Relaxed structures from a DFT study of these cases:
- an O vacancy with added 2 H near the interface of amorphous Al2O3 on amorphous SiO2
- an O vacancy near the interface of amorphous Al2O3 on amorphous SiO2

They can include metastable forms and reference structures, such as a clean host or a free molecule. Learned potentials proposed many of the starting structures, and made any amorphous part.

A periodic cell (Al52H2O147Si35, charge +2), relaxed in HSE06:
236
Lattice="11 0 0 0 11 0 0 0 24.3453" pbc="T T T"
Al 2.536 2.938 0.02
Al 2.481 8.38 0.003
Al 5.412 1.05 0.057
O 2.921 6.401 0.125
Si 7.326 7.51 0.129
O 1.081 2.015 0.332
O 4.271 8.79 0.297
O 4.04 2.098 0.434
Al 6.075 4.829 0.4
Si 9.033 5.243 0.369
O 2.362 10.313 0.69
Al 0.899 0.301 0.764
Al 10.604 2.909 0.849
O 7.73 4.44 1.028
O 6.236 6.593 0.988
O 9.469 1.674 1.108
Al 10.053 7.78 1.145
O 8.296 8.366 1.178
O 2.676 3.737 1.645
Al 3.894 10.083 1.552
O 5.237 0.201 1.653
O 9.633 6.095 1.658
O 2.029 8.04 1.686
O 5.5 3.954 1.803
Al 2.487 6.375 1.902
Al 4.167 2.894 2.1
O 0.005 3.635 2.431
Al 8.507 1.363 2.453
O 10.734 8.59 2.472
O 0.726 0.068 2.562
Al 5.668 6.91 2.643
Al 7.694 9.204 2.729
O 7.544 10.931 2.732
Al 7.084 4.1 2.791
Al 1.451 9.359 2.76
O 3.965 6.481 2.913
Al 10.404 5.232 3.041
O 1.28 5.623 2.959
O 6.173 8.473 2.963
Al 1.685 3.86 3.123
O 7.111 2.317 3.176
O 3.24 9.863 3.161
Al 5.921 0.782 3.25
O 4.419 1.853 3.526
O 8.689 4.426 3.613
O 6.137 5.462 3.664
O 9.615 1.65 3.815
Al 0.295 1.134 3.894
O 1.586 2.319 4.089
O 3.335 4.021 4.083
O 8.819 8.942 4.076
Al 4.403 5.356 4.213
Al 10.436 8.188 4.231
O 10.092 6.465 4.297
O 1.103 8.883 4.441
O 5.51 10.719 4.688
Al 9.017 3.041 4.788
Al 3.825 10.087 4.806
Al 3.216 2.282 4.908
H 8.487 9.467 4.88
O 10.387 3.969 5.386
Al 8.982 5.617 5.396
O 0.039 0.362 5.529
O 2.91 0.491 5.54
O 7.623 6.818 5.713
O 3.412 8.679 5.79
O 7.707 4.258 5.931
O 4.656 5.782 5.923
O 8.129 10.262 6.015
H 10.643 8.283 6.067
Al 1.442 8.509 6.11
O 8.679 2.006 6.207
Al 6.445 10.808 6.217
Al 9.4 0.418 6.297
Al 6.491 5.539 6.461
Al 1.488 0.303 6.567
O 3.26 3.053 6.561
O 6.19 1.385 6.819
Al 7.218 2.768 7.01
O 9.77 5.733 7.029
O 1.933 7.096 6.969
Al 7.321 8.04 6.975
Al 10.667 4.206 7.078
O 6.008 9.256 7.062
Al 4.09 4.5 7.228
Al 3.704 7.529 7.168
O 5.791 4.069 7.385
O 1.455 9.773 7.466
O 1.318 4.384 7.636
O 1.206 1.583 7.711
O 6.438 6.705 7.831
O 9.773 0.205 8.031
O 8.702 8.281 8.132
Al 2.296 2.935 8.22
Al 1.654 5.982 8.307
O 3.591 5.977 8.255
O 10.02 3.19 8.426
Al 9.508 6.713 8.456
O 3.79 8.777 8.487
Al 10.725 1.579 8.713
O 7.443 3.043 8.806
Al 5.52 9.516 8.815
O 3.855 3.626 8.933
Al 8.829 9.908 8.933
O 0.152 6.75 8.963
Al 2.259 9.437 9.067
O 7.185 10.44 9.058
Al 5.72 3.533 9.207
O 8.378 5.633 9.309
O 4.943 0.067 9.532
Al 8.795 3.901 9.614
Al 6.743 6.466 9.622
O 1.621 2.725 9.91
O 5.971 8.156 9.88
O 5.595 5.122 9.982
O 1.871 5.452 10.037
O 2.353 10.849 10.097
Al 3.76 5.237 10.155
Al 6.603 0.667 10.253
O 10.884 0.99 10.357
O 1.799 8.14 10.423
O 9.498 9.862 10.537
O 5.819 2.425 10.692
Al 0.523 6.727 10.717
O 8.259 1.15 10.8
O 10.13 4.143 10.919
Al 1.61 1.279 10.972
Al 4.047 10.846 11.025
Si 9.583 0.325 11.176
Al 1.306 4.012 11.19
O 9.93 7.247 11.164
O 4.042 6.757 11.27
O 7.23 6.854 11.395
O 7.777 3.852 11.548
O 3.156 4.092 11.595
Si 2.956 7.948 11.592
Al 5.617 7.856 11.591
O 3.983 9.168 11.577
O 5.826 0.001 11.789
O 3.126 0.97 12.081
Si 6.406 3.105 12.087
O 0.902 5.549 12.232
Si 8.683 7.074 12.153
O 0.922 2.449 12.313
Si 9.208 4.27 12.29
O 10.084 0.588 12.7
O 5.381 4.136 12.822
O 8.986 5.686 12.973
O 2.162 7.656 12.956
Si 3.769 4.095 13.105
O 6.777 1.961 13.161
O 5.883 8.323 13.211
O 8.518 8.301 13.175
Si 6.202 0.445 13.323
Si 10.692 1.968 13.328
O 9.631 3.178 13.364
Si 1.687 6.197 13.535
Si 3.378 1.17 13.714
O 3.017 5.316 13.877
O 3.412 2.764 13.95
Si 7.196 8.786 13.996
O 7.219 10.433 14.028
O 4.788 0.509 14.102
O 2.227 0.365 14.471
O 0.642 6.396 14.707
O 0.102 1.724 14.846
O 7.269 8.146 15.449
Si 1.114 0.715 15.605
O 0.36 10.418 16.123
Si 0.002 6.594 16.186
O 9.782 5.563 16.431
O 10.431 8.086 16.414
O 1.856 1.441 16.8
Si 6.939 8.034 17.017
O 1.197 6.321 17.21
O 5.47 7.389 17.204
Si 10.759 9.428 17.251
O 7.07 9.574 17.569
O 8.22 1.32 17.663
O 1.683 3.805 17.704
O 7.866 6.889 17.677
Si 8.872 5.635 17.785
O 3.226 8.334 17.858
O 8.202 4.146 17.95
O 9.505 10.091 17.997
Si 1.886 2.286 18.156
Si 1.926 5.308 18.215
O 3.493 5.717 18.155
Si 4.268 7.148 18.226
Si 8.049 10.743 18.188
O 0.781 9.095 18.439
Si 8.059 2.668 18.622
O 3.324 2.111 18.875
Si 2.296 9.083 18.935
O 9.836 6.088 19.002
O 2.792 10.588 19.11
O 0.781 1.698 19.209
O 6.58 2.437 19.267
O 1.244 5.382 19.686
O 7.459 10.975 19.693
O 4.762 7.278 19.777
Si 3.41 0.846 19.885
O 9.125 2.619 19.863
O 4.923 0.523 20.219
Si 6.41 1.115 20.204
Si 10.796 5.834 20.275
O 2.446 8.272 20.325
Si 0.844 1.377 20.815
Si 3.741 7.585 20.998
O 2.432 1.173 21.162
O 9.941 4.799 21.163
O 0.001 0.112 21.344
Si 9.7 3.233 21.255
O 0.096 7.014 21.297
O 0.162 2.615 21.587
O 6.654 1.544 21.716
O 3.358 6.277 21.848
O 4.462 8.616 22.007
O 9.916 9.005 22.262
O 8.677 2.934 22.473
Si 0.116 7.952 22.587
Si 10.112 10.563 22.599
O 8.692 0.312 22.741
Si 7.786 1.636 22.846
O 1.599 8.517 22.896
O 2.551 4.119 23.159
Si 3.462 5.43 23.207
Si 5.161 9.216 23.289
O 5.187 10.786 23.284
O 5.007 5.002 23.464
O 6.616 8.512 23.486
O 8.214 6.335 23.788
O 10.718 7.288 24.016
O 10.813 10.571 24.042
O 6.934 1.833 24.213
O 10.155 4.27 24.218

A periodic cell (Al52H2O147Si35, charge +1, net moment 1 μB), relaxed in HSE06:
236
Lattice="11 0 0 0 11 0 0 0 24.3453" pbc="T T T"
Al 5.294 1.03 0.135
Al 2.347 8.317 0.067
Al 2.453 2.94 0.193
O 2.846 6.322 0.229
Si 7.058 7.4 0.23
O 1.021 1.954 0.407
Si 8.861 5.146 0.435
O 4.139 8.695 0.351
O 4.023 2.193 0.576
Al 5.971 4.809 0.606
O 2.292 10.234 0.641
Al 0.823 0.211 0.755
Al 10.489 2.813 0.855
Al 9.8 7.728 1.14
O 9.414 1.542 1.181
O 7.618 4.352 1.199
O 6.016 6.541 1.185
O 8.046 8.296 1.208
Al 3.787 10.01 1.586
O 5.084 0.196 1.738
O 9.504 6.025 1.682
O 1.845 7.933 1.734
O 2.572 3.773 1.82
Al 2.358 6.246 1.976
O 5.4 4.131 2.118
Al 4.104 3.005 2.232
O 10.89 3.568 2.401
O 10.483 8.579 2.45
Al 8.457 1.279 2.544
O 0.587 10.883 2.519
Al 7.352 9.128 2.731
Al 1.26 9.209 2.825
O 7.437 10.863 2.752
Al 5.404 6.77 2.919
O 5.779 8.458 2.944
Al 7.09 4.113 3.018
Al 10.294 5.143 3.05
O 7.047 2.279 3.125
O 1.143 5.559 3.067
Al 5.863 0.879 3.248
O 3.671 6.413 3.213
O 3.034 9.874 3.17
Al 1.443 3.712 3.303
O 4.369 2.002 3.648
O 8.752 4.266 3.786
Al 0.285 0.895 3.909
O 9.569 1.412 3.945
O 6.391 5.635 3.939
O 1.597 2.027 3.969
O 8.342 8.503 4.04
Al 10.12 8.087 4.11
O 10.009 6.379 4.279
O 2.768 4.072 4.466
O 0.859 8.594 4.477
Al 3.787 10.306 4.685
O 5.487 10.858 4.685
Al 3.005 5.764 4.816
Al 3.138 2.354 5.027
Al 9.357 2.775 5.099
O 10.872 3.685 5.217
Al 9.096 5.396 5.431
O 0.186 10.953 5.457
O 2.944 0.555 5.616
O 3.41 8.857 5.637
Al 7.668 8.332 5.678
O 4.392 5.696 5.839
Al 6.178 5.98 5.761
O 7.942 6.587 6.029
O 5.956 7.805 6.016
Al 1.696 8.341 6
H 9.916 8.453 6.024
O 8.402 3.878 6.14
O 7.972 10.133 6.056
Al 6.434 0.106 6.214
O 1.989 6.611 6.16
Al 9.547 10.963 6.275
Al 1.544 0.171 6.608
O 6.628 1.733 6.586
O 9.558 1.67 6.553
H 10.711 8.126 6.607
O 3.553 2.968 6.717
O 10.298 5.622 6.764
Al 10.964 4.018 6.945
Al 4.625 8.582 6.861
O 6.123 4.649 7.034
Al 7.166 3.237 7.171
O 5.588 10.009 7.233
Al 4.37 4.556 7.3
O 1.632 9.565 7.411
O 1.543 4.262 7.642
O 1.256 1.53 7.665
Al 1.897 5.953 7.889
Al 9.924 6.789 7.965
O 9.951 10.752 7.996
Al 2.516 2.845 8.246
Al 10.531 1.489 8.308
O 10.171 3.254 8.381
O 3.589 5.883 8.36
O 8.848 8.158 8.451
O 3.982 8.777 8.515
O 0.549 6.888 8.648
O 8.738 5.743 8.864
O 7.393 3.339 8.97
O 4.302 3.641 8.997
Al 2.421 9.399 9.049
Al 5.686 9.615 8.986
Al 8.935 9.81 9.082
O 7.303 10.394 9.268
Al 8.994 4.071 9.406
Al 7.776 7.107 9.435
O 6.234 7.942 9.608
O 5.055 0.109 9.735
O 1.979 2.731 9.941
Al 5.868 3.662 9.87
O 2.438 10.861 10.002
O 10.867 1.091 10.106
Al 3.776 5.335 10.164
O 1.865 5.42 10.231
O 5.665 5.302 10.43
Al 0.803 6.838 10.431
O 1.959 8.22 10.355
Al 6.677 0.638 10.511
O 9.606 9.896 10.66
Al 1.611 1.247 10.818
O 8.319 1.215 10.83
O 9.802 4.163 10.928
Si 9.69 0.428 11.106
O 5.954 2.406 11.122
O 4.063 6.884 11.145
O 7.819 6.816 11.152
Al 5.905 6.977 11.249
O 10.363 7.254 11.231
Al 4.051 10.832 11.151
Al 1.603 3.932 11.316
O 3.393 4.124 11.729
Si 2.998 7.992 11.661
O 3.726 9.337 11.943
O 5.85 10.915 11.949
O 3.114 0.99 12.092
O 0.966 2.351 12.186
O 7.616 3.979 12.247
Si 9.09 7.087 12.186
Si 9.196 4.285 12.422
O 10.203 0.606 12.623
Si 6.471 2.952 12.625
O 0.942 4.942 12.609
O 2.014 7.333 12.742
O 6.055 7.774 12.802
O 9.267 5.75 13.071
O 8.62 8.262 13.179
Si 10.793 1.97 13.287
Si 3.752 4.01 13.33
O 9.758 3.172 13.411
O 5.355 3.839 13.386
Si 6.136 0.242 13.513
O 6.918 1.674 13.507
Si 1.675 5.96 13.591
Si 3.273 1.101 13.73
Si 7.115 8.413 13.825
O 3.135 2.682 14.041
O 3.107 5.302 14.069
O 6.929 10.015 14.138
O 4.7 0.514 14.191
O 2.18 0.188 14.469
O 0.151 1.658 14.812
O 0.704 6.402 14.773
O 7.039 7.711 15.271
Si 1.074 0.59 15.586
O 0.27 10.324 16.123
Si 10.98 6.5 16.2
O 9.794 5.414 16.411
O 10.336 7.967 16.424
O 1.803 1.304 16.807
Si 6.858 7.812 16.866
Si 10.683 9.315 17.24
O 1.128 6.255 17.293
O 5.393 7.254 17.259
O 7.077 9.384 17.319
O 8.132 1.161 17.587
O 7.795 6.694 17.558
O 1.675 3.721 17.683
Si 8.828 5.475 17.721
O 8.167 3.978 17.896
O 3.19 8.276 17.924
O 9.438 9.969 18.009
Si 1.838 2.194 18.128
Si 7.952 10.566 18.065
Si 1.851 5.211 18.264
O 3.411 5.648 18.277
Si 4.206 7.07 18.301
O 0.7 8.96 18.427
Si 7.986 2.499 18.561
O 3.267 1.983 18.857
O 9.737 5.976 18.968
Si 2.19 8.962 18.98
O 0.718 1.667 19.198
O 6.506 2.266 19.21
O 2.619 10.477 19.219
O 7.278 10.753 19.541
O 1.116 5.215 19.716
O 9.032 2.441 19.823
Si 3.305 0.748 19.904
O 4.695 7.226 19.858
Si 6.313 0.93 20.126
O 4.812 0.378 20.201
Si 10.661 5.703 20.263
O 2.316 8.1 20.349
Si 0.765 1.339 20.8
O 9.749 4.678 21.105
Si 3.643 7.508 21.059
O 2.349 1.155 21.175
Si 9.563 3.108 21.211
O 10.923 0.058 21.291
O 10.949 6.858 21.318
O 6.592 1.31 21.644
O 0.044 2.551 21.578
O 3.356 6.202 21.956
O 4.262 8.637 22.038
O 9.853 8.944 22.178
O 8.535 2.811 22.42
Si 10.054 10.491 22.548
Si 10.958 7.827 22.588
O 8.626 0.21 22.748
Si 7.671 1.502 22.805
O 1.451 8.312 22.964
O 2.453 4.068 23.278
Si 3.401 5.355 23.321
Si 4.992 9.158 23.34
O 5.039 10.73 23.404
O 6.405 8.367 23.508
O 4.924 4.887 23.634
O 7.926 6.19 23.901
O 10.417 7.224 23.996
O 10.78 10.514 23.973
O 6.825 1.743 24.166
O 9.951 4.16 24.235

A periodic cell (Al52H2O147Si35, charge +1, net moment 1 μB), relaxed in HSE06:
236
Lattice="11 0 0 0 11 0 0 0 24.3453" pbc="T T T"
Al 5.293 1.035 0.134
Al 2.346 8.322 0.066
Al 2.451 2.944 0.191
O 2.845 6.326 0.228
Si 7.056 7.403 0.228
O 1.02 1.959 0.405
Si 8.859 5.15 0.434
O 4.138 8.7 0.351
O 4.021 2.197 0.574
Al 5.969 4.813 0.605
O 2.291 10.239 0.639
Al 0.822 0.215 0.753
Al 10.487 2.817 0.853
Al 9.797 7.733 1.138
O 9.412 1.547 1.18
O 7.617 4.356 1.197
O 6.014 6.545 1.184
O 8.043 8.3 1.206
Al 3.785 10.015 1.585
O 5.082 0.201 1.737
O 9.502 6.03 1.68
O 1.843 7.938 1.732
O 2.571 3.777 1.818
Al 2.356 6.251 1.974
O 5.399 4.135 2.116
Al 4.103 3.009 2.23
O 10.889 3.572 2.399
O 10.481 8.584 2.447
Al 8.455 1.283 2.542
O 0.585 10.888 2.517
Al 7.349 9.132 2.729
O 7.435 10.867 2.75
Al 1.258 9.214 2.824
Al 5.402 6.775 2.918
O 5.776 8.463 2.942
Al 7.089 4.117 3.017
Al 10.293 5.147 3.047
O 7.045 2.284 3.124
O 1.14 5.563 3.063
Al 5.861 0.884 3.247
O 3.669 6.418 3.212
O 3.032 9.879 3.169
Al 1.442 3.717 3.3
O 4.367 2.007 3.647
O 8.751 4.271 3.783
Al 0.283 0.9 3.906
O 9.566 1.416 3.943
O 6.388 5.639 3.937
O 1.596 2.032 3.967
O 8.339 8.506 4.037
Al 10.116 8.091 4.107
O 10.008 6.383 4.278
O 2.766 4.077 4.464
O 0.856 8.598 4.475
Al 3.785 10.311 4.683
O 5.484 10.863 4.683
Al 3.003 5.768 4.815
Al 3.136 2.359 5.025
Al 9.353 2.777 5.099
O 10.868 3.686 5.218
Al 9.094 5.398 5.429
O 0.184 10.959 5.455
O 2.942 0.559 5.614
O 3.408 8.861 5.634
Al 7.665 8.336 5.675
O 4.39 5.7 5.838
Al 6.176 5.984 5.76
O 7.94 6.59 6.026
O 5.953 7.809 6.014
Al 1.695 8.346 5.998
H 9.922 8.46 6.025
O 8.396 3.881 6.136
O 7.968 10.137 6.054
Al 6.431 0.11 6.213
O 1.988 6.616 6.159
Al 9.545 10.964 6.273
Al 1.542 0.176 6.606
O 6.621 1.738 6.586
O 9.552 1.672 6.552
H 10.71 8.13 6.606
O 3.549 2.973 6.715
O 10.294 5.625 6.763
Al 10.962 4.022 6.944
Al 4.623 8.585 6.859
O 6.121 4.654 7.035
Al 7.162 3.24 7.169
O 5.585 10.013 7.232
Al 4.367 4.56 7.3
O 1.631 9.57 7.409
O 1.541 4.266 7.642
O 1.253 1.534 7.664
Al 1.895 5.957 7.888
Al 9.92 6.79 7.966
O 9.95 10.754 7.994
Al 2.514 2.849 8.246
Al 10.528 1.492 8.306
O 10.168 3.256 8.378
O 3.586 5.887 8.36
O 8.845 8.16 8.449
O 3.98 8.78 8.514
O 0.545 6.891 8.647
O 8.734 5.745 8.864
O 7.39 3.341 8.968
O 4.298 3.644 8.995
Al 2.419 9.403 9.047
Al 5.684 9.618 8.984
Al 8.932 9.812 9.08
O 7.301 10.397 9.266
Al 8.991 4.072 9.405
Al 7.772 7.109 9.435
O 6.231 7.946 9.607
O 5.052 0.111 9.733
O 1.976 2.734 9.94
Al 5.864 3.666 9.868
O 2.436 10.865 10.001
O 10.864 1.094 10.105
Al 3.772 5.338 10.164
O 1.862 5.424 10.232
O 5.662 5.305 10.428
Al 0.8 6.842 10.43
O 1.956 8.224 10.352
Al 6.674 0.641 10.509
O 9.603 9.899 10.659
O 8.316 1.218 10.829
Al 1.608 1.25 10.816
O 9.801 4.165 10.926
Si 9.687 0.431 11.104
O 5.95 2.409 11.12
O 4.06 6.888 11.144
O 7.816 6.818 11.151
Al 5.902 6.98 11.248
O 10.36 7.257 11.23
Al 4.049 10.836 11.151
Al 1.6 3.934 11.315
O 3.389 4.128 11.728
Si 2.994 7.995 11.659
O 3.722 9.341 11.943
O 5.847 10.918 11.947
O 3.111 0.994 12.091
O 0.963 2.353 12.185
O 7.614 3.982 12.243
Si 9.087 7.089 12.185
Si 9.193 4.288 12.42
O 10.2 0.609 12.622
Si 6.468 2.956 12.623
O 0.938 4.942 12.61
O 2.008 7.334 12.736
O 6.052 7.778 12.801
O 9.264 5.753 13.069
O 8.618 8.265 13.177
Si 10.79 1.972 13.285
Si 3.75 4.015 13.328
O 9.754 3.174 13.409
O 5.352 3.843 13.384
Si 6.133 0.245 13.511
O 6.916 1.678 13.504
Si 1.672 5.963 13.59
Si 3.27 1.105 13.729
Si 7.113 8.417 13.823
O 3.133 2.687 14.039
O 3.104 5.307 14.067
O 6.927 10.019 14.136
O 4.697 0.518 14.19
O 2.178 0.192 14.469
O 0.147 1.661 14.811
O 0.701 6.408 14.771
O 7.037 7.715 15.269
Si 1.071 0.595 15.585
O 0.269 10.328 16.123
Si 10.978 6.505 16.199
O 9.793 5.418 16.41
O 10.332 7.972 16.424
O 1.798 1.311 16.806
Si 6.856 7.817 16.864
Si 10.681 9.319 17.24
O 1.127 6.262 17.291
O 5.39 7.261 17.258
O 7.077 9.389 17.317
O 8.13 1.166 17.587
O 7.792 6.698 17.557
O 1.677 3.728 17.68
Si 8.826 5.48 17.721
O 8.166 3.982 17.898
O 3.19 8.286 17.924
O 9.437 9.974 18.01
Si 1.837 2.201 18.127
Si 7.951 10.57 18.064
Si 1.85 5.218 18.262
O 3.409 5.657 18.277
Si 4.204 7.079 18.301
O 0.698 8.963 18.426
Si 7.985 2.503 18.561
O 3.266 1.987 18.854
O 9.735 5.984 18.966
Si 2.187 8.968 18.98
O 0.717 1.679 19.199
O 6.503 2.27 19.21
O 2.612 10.483 19.223
O 7.275 10.757 19.54
O 1.113 5.22 19.714
O 9.03 2.443 19.824
Si 3.302 0.755 19.904
O 4.694 7.234 19.858
Si 6.31 0.934 20.124
O 4.81 0.382 20.2
Si 10.659 5.708 20.261
O 2.314 8.104 20.348
Si 0.764 1.348 20.799
O 9.744 4.683 21.101
Si 3.641 7.513 21.059
O 2.349 1.167 21.175
Si 9.559 3.113 21.211
O 10.925 0.065 21.288
O 10.948 6.861 21.319
O 6.589 1.314 21.643
O 0.041 2.558 21.579
O 3.355 6.207 21.955
O 4.258 8.643 22.037
O 9.854 8.951 22.173
O 8.53 2.818 22.419
Si 10.054 10.498 22.544
Si 10.956 7.833 22.586
O 8.626 0.217 22.743
Si 7.669 1.507 22.803
O 1.45 8.316 22.963
O 2.451 4.073 23.276
Si 3.4 5.359 23.32
Si 4.99 9.163 23.339
O 5.038 10.734 23.403
O 6.402 8.37 23.505
O 4.922 4.891 23.633
O 7.923 6.194 23.899
O 10.413 7.232 23.993
O 10.779 10.52 23.97
O 6.824 1.746 24.165
O 9.95 4.166 24.233

A periodic cell (Al52H2O147Si35), relaxed in HSE06:
236
Lattice="11 0 0 0 11 0 0 0 24.3453" pbc="T T T"
Al 2.415 8.206 0.132
Al 5.268 1.02 0.237
Al 2.527 3.032 0.247
O 2.896 6.291 0.183
Si 7.11 7.378 0.241
Si 8.933 5.128 0.445
O 4.229 8.576 0.363
O 1.148 1.986 0.534
Al 6.028 4.758 0.62
O 4.02 2.206 0.73
O 2.439 10.104 0.724
Al 1.052 0.193 0.78
Al 10.584 2.824 0.923
O 9.427 1.61 1.159
O 7.691 4.337 1.208
O 6.077 6.497 1.185
Al 9.812 7.747 1.209
O 8.05 8.274 1.263
O 2.67 4.067 1.749
O 9.589 6.022 1.673
Al 3.965 9.813 1.706
O 5.138 0.145 1.805
O 1.836 7.755 1.768
Al 2.417 6.003 1.965
O 5.481 4.101 2.148
Al 4.069 3.126 2.37
O 10.984 3.666 2.433
Al 8.544 1.238 2.542
O 10.47 8.579 2.528
O 0.696 10.808 2.498
O 5.671 8.498 2.817
Al 1.288 9.09 2.842
Al 7.317 9.1 2.798
O 7.515 10.831 2.775
Al 5.428 6.755 2.893
Al 7.161 4.091 3.024
Al 10.361 5.243 3.082
O 7.157 2.258 3.173
O 3.728 6.353 3.178
O 3.087 9.76 3.232
Al 5.936 0.878 3.279
O 1.257 5.548 3.359
O 4.479 2.011 3.683
Al 1.292 3.663 3.671
O 8.829 4.287 3.787
Al 0.416 0.789 3.907
O 9.732 1.413 3.86
O 1.723 1.948 3.927
O 6.431 5.643 3.943
O 8.153 8.33 4.118
O 9.958 6.452 4.282
Al 10.051 8.226 4.252
O 2.889 3.982 4.429
O 0.886 8.559 4.518
Al 2.93 5.739 4.73
H 9.739 9.867 4.677
Al 3.887 10.238 4.708
O 5.581 10.796 4.681
Al 3.256 2.277 5.038
Al 9.43 2.675 5.075
O 0.024 3.55 5.18
Al 9.034 5.375 5.365
O 0.438 0.027 5.495
O 3.12 0.518 5.667
O 3.478 8.797 5.654
O 4.331 5.682 5.797
Al 6.128 5.94 5.753
Al 7.673 8.247 5.817
Al 1.785 8.334 5.964
O 8.447 3.777 6.092
O 7.902 6.473 6.128
O 1.95 6.6 6.142
O 5.95 7.731 6.121
Al 9.665 10.744 6.108
O 7.947 10.006 6.235
Al 6.475 0.025 6.262
H 9.845 8.072 6.254
O 9.58 1.506 6.453
Al 1.705 0.161 6.648
O 6.612 1.671 6.598
O 3.54 2.946 6.722
O 10.283 5.529 6.671
Al 10.969 3.971 6.917
Al 4.618 8.509 6.934
O 6.074 4.566 6.964
Al 7.16 3.187 7.115
O 5.509 9.988 7.244
Al 4.317 4.55 7.251
O 1.661 9.506 7.394
O 1.529 4.249 7.624
O 1.304 1.501 7.69
Al 9.784 6.844 7.694
Al 1.833 5.957 7.846
O 10.009 10.644 7.91
Al 10.514 1.392 8.179
Al 2.504 2.841 8.246
O 10.138 3.171 8.296
O 3.538 5.893 8.322
O 8.739 8.151 8.427
O 0.436 6.942 8.487
O 3.961 8.744 8.579
O 8.733 5.741 8.789
O 7.375 3.345 8.921
O 4.25 3.662 8.982
Al 5.657 9.622 8.991
Al 8.88 9.814 8.974
Al 2.386 9.367 9.051
O 7.261 10.44 9.221
Al 8.996 4.065 9.316
Al 7.761 7.076 9.425
O 6.221 7.952 9.622
O 5.005 0.124 9.71
Al 5.846 3.681 9.809
O 1.939 2.744 9.931
O 10.812 1.073 10.037
O 2.385 10.852 9.976
Al 3.722 5.334 10.114
O 1.759 5.443 10.156
Al 0.673 6.857 10.264
O 1.872 8.194 10.334
O 5.621 5.314 10.38
Al 6.633 0.657 10.471
O 9.529 9.889 10.576
Al 1.54 1.247 10.765
O 8.27 1.22 10.834
O 9.783 4.154 10.863
Si 9.639 0.41 11.039
O 5.91 2.419 11.065
O 7.776 6.762 11.139
O 3.998 6.867 11.119
Al 3.994 10.83 11.114
Al 5.853 6.98 11.213
O 10.313 7.249 11.197
Al 1.529 3.954 11.274
Si 2.926 7.97 11.634
O 3.324 4.158 11.683
O 3.674 9.318 11.873
O 5.802 10.922 11.912
O 3.062 0.977 12.07
O 0.913 2.349 12.145
O 7.579 3.983 12.184
Si 9.049 7.06 12.154
Si 9.163 4.267 12.355
O 10.184 0.567 12.556
Si 6.428 2.963 12.564
O 0.908 4.949 12.598
O 2.001 7.363 12.789
O 6.014 7.774 12.775
O 9.248 5.721 13.033
O 8.585 8.239 13.148
Si 10.74 1.938 13.229
O 9.697 3.135 13.342
O 5.31 3.858 13.315
Si 3.705 4.025 13.276
Si 6.097 0.25 13.469
O 6.864 1.692 13.464
Si 1.639 5.97 13.578
Si 3.24 1.106 13.699
Si 7.081 8.418 13.785
O 3.108 2.69 13.993
O 3.071 5.301 14.049
O 6.904 10.025 14.087
O 4.666 0.513 14.163
O 2.159 0.212 14.48
O 0.082 1.63 14.762
O 0.671 6.39 14.779
O 7.017 7.736 15.246
Si 1.04 0.626 15.575
Si 10.971 6.531 16.211
O 0.281 10.354 16.163
O 10.332 8.003 16.434
O 9.792 5.444 16.457
O 1.739 1.405 16.774
Si 6.847 7.854 16.84
O 5.375 7.316 17.235
O 1.127 6.323 17.304
Si 10.684 9.34 17.268
O 7.086 9.428 17.282
O 7.773 6.733 17.547
O 8.134 1.206 17.62
O 1.708 3.803 17.686
Si 8.813 5.524 17.756
O 8.153 4.025 17.945
O 3.194 8.359 17.941
O 9.433 10 18.025
Si 1.833 2.269 18.109
Si 7.946 10.599 18.064
Si 1.844 5.287 18.288
O 3.4 5.735 18.314
Si 4.209 7.149 18.306
O 0.693 8.977 18.463
Si 7.985 2.539 18.605
O 3.268 2.003 18.809
O 9.703 6.055 19.005
Si 2.186 9.005 19.017
O 0.712 1.788 19.193
O 6.512 2.291 19.266
O 2.581 10.528 19.266
O 7.241 10.755 19.524
O 1.081 5.275 19.725
O 4.739 7.307 19.844
Si 3.291 0.811 19.906
O 9.033 2.486 19.86
O 4.794 0.442 20.229
Si 6.314 0.937 20.158
Si 10.634 5.77 20.299
O 2.352 8.125 20.37
Si 0.758 1.447 20.792
O 9.711 4.739 21.126
Si 3.697 7.544 21.07
O 10.911 0.155 21.228
O 2.343 1.269 21.161
Si 9.536 3.168 21.256
O 10.939 6.91 21.364
O 0.029 2.634 21.605
O 6.648 1.237 21.676
O 3.456 6.2 21.924
O 4.325 8.665 22.044
O 9.954 9.049 22.21
O 8.485 2.869 22.444
Si 0.008 7.892 22.636
Si 10.15 10.599 22.564
O 8.716 0.287 22.847
Si 7.682 1.522 22.866
O 1.525 8.286 23.008
O 2.558 4.034 23.221
Si 3.485 5.34 23.288
Si 5.045 9.136 23.378
O 6.472 8.347 23.505
O 5.071 10.708 23.489
O 5.004 4.868 23.626
O 8.003 6.181 23.915
O 0.004 10.684 23.903
O 10.422 7.332 24.035
O 6.782 1.764 24.191
O 10.044 4.155 24.255
